{"formula": "pristine C54 TiSi2(001)", "case": "surface Ti atom (bonded to 8 Si, and to Si of the adsorbate; level with the adsorbate-free surface's top heavy atom; one of 2 alike) beside reacted SiI4 (split into Si (on Si and Ti) and 4 × I (on Ti)), coverage 0.64 × 10¹⁴ cm⁻²", "xc": "RPBE ΔSCF on r2SCAN+rVV10 geometries", "remark": "its lab check passed, but had no case like this; the thin slab distorts; the surface is metastable, as it has a lower form; other products may be lower", "core-level Ti 2p3/2 binding-energy shift (relative to the substrate's own line) [eV]": 0.52}
{"formula": "bare TiN(100)", "case": "surface Ti atom (bonded to 5 N and H, and to Si of the adsorbate; 0.1 Å below the adsorbate-free surface's top heavy atom) beside the adsorbed product of the step Si2H6 → SiH3* + SiH3*, coverage 0.86 per nm²", "xc": "PBEsol ΔSCF on r2SCAN+rVV10 geometries", "remark": "its lab check passed, but had no case like this; the product may have lower forms", "core-level Ti 2p3/2 binding-energy shift (relative to the substrate's own line) [eV]": 0.07}
{"formula": "clean rutile-TiO2(110) slab", "case": "surface Ti atom (bonded to 5 O, and to N of the adsorbate; 0.7 Å below the adsorbate-free surface's top heavy atom) beside the adsorbed product of the step SiH3(NiPr2) → SiH3* + NiPr2*, coverage 0.87 × 10¹⁴ cm⁻²", "xc": "HSE06 ΔSCF on r2SCAN+rVV10 geometries", "remark": "its lab check passed, but had no case like this; the product may have lower forms; less sure for a transition metal in a compound", "core-level Ti 2p3/2 binding-energy shift (relative to the substrate's own line) [eV]": -0.85}